Simulation summary

As₂Be (P2₁/c, No. 14)
functional: DFT (LDA)
calculated widest gap near the Fermi level: 0.694 eV
calculated gap between filled and empty levels: 0.694 eV

Cu2ZnGeS2Te2 (Fmm2)
functional: DFT (r2SCAN)
lattice constant a: 7.925 Å
lattice constant b: 8.097 Å
lattice constant c: 11.29 Å
density: 5.357 g/cm³
mean distance to the nearest neighbour: 2.384 Å
mean distance from Ge to its 4 nearest neighbours: 2.452 Å

AgBiSe₃Sr (P2₁/m, No. 11), (010) face, 10.4 Å thin film
functional: DFT (LDA)
calculated band gap: 1.4 eV

Ba₂CaS₃ (Immm, No. 71)
functional: DFT (PBEsol)
energy of formation: -2.1 eV per atom

RuPt2 (I4/mmm)
functional: HISS
calculated band gap: 0.0 eV

Zr2TiNb3N6 (P3m1), S substituting for N (site 3 of 6), 1 in 24
functional: N12
density of states within about 0.4 eV of the Fermi level: 0.368 states/eV per atom

MgI2 (R-3m), sheet, 2 layers
functional: HSE06+D3
mean electron mass: 0.38 electron masses

Cu₂FePt (I4̄m2, No. 119), (100) face, 7.4 Å thin film
functional: DFT (PBEsol)
density of states within about 0.2 eV of the Fermi level: 0.795 states/eV per atom
spin polarisation near the Fermi level: -64.94 %
largest spin moment on one atom: 3.121 μB

AgAu₄Mn (P4/mmm, No. 123), (101) face, 9.4 Å thin film
functional: BEEF-vdW
remark: not the ground state; doubtful
density of states within about 0.2 eV of the Fermi level: 0.386 states/eV per atom
spin polarisation near the Fermi level: -18.03 %

Cl₆KLiPd (P312, No. 149), (112̄0) face, 6.3 Å thin film
functional: PET-OMat-S (machine-learned potential)
remark: doubtful
surface energy: 0.1 J/m²

ordered Sr₀.₅Ca₀.₅UO₄ (P2/m, No. 10), neutral U vacancy (VU) (site 1 of 2), calculated in a cell of 24 atoms
functional: hybrid DFT (HSE06)
remark: doubtful
calculated widest gap near the Fermi level: 3.014 eV

Mo4P3As5 (Cm), Se substituting for As (site 3 of 5), 1 in 15
functional: hybrid DFT (HSE06)
density of states within about 0.4 eV of the Fermi level: 0.202 states/eV per atom

Ge₂Hf₂Ru₃SiZr (Amm2, No. 38)
functional: DFT (r2SCAN)
energy of formation: -0.9 eV per atom

BrCl₂Cs₃ (P3̄m1, No. 164), O on the Cl site (OCl), 1/8 substitution
functional: DFT (r2SCAN)
remark: doubtful: two programs disagree under PBEsol
largest spin moment on one atom: 0.748 μB

CoIr₃Nb₄Pb₄ (P4̄3m, No. 215)
functional: hybrid DFT (HSE06)
shear modulus (Hill average): 65.50 GPa
Young's modulus (Hill average): 174.6 GPa
energy of mixing from NbIrPb and NbCoPb in the F-43m structure: 8.437 meV/atom
Poisson's ratio (Hill average): 0.333
longitudinal speed of sound in a polycrystal: 4.517 km/s
transverse speed of sound in a polycrystal: 2.261 km/s

Zr2TiPt4Si4 (Immm)
functional: DFT (PBEsol)
density of states within about 0.4 eV of the Fermi level: 0.397 states/eV per atom
shear modulus (Hill average): 89.67 GPa
Young's modulus (Hill average): 233.8 GPa
highest zone-centre vibration of the computed cell: 470.0 cm⁻¹
energy of mixing from Zr3Pt4Si4 and Ti3Pt4Si4 in the Immm structure: 44.97 meV/atom
Poisson's ratio (Hill average): 0.304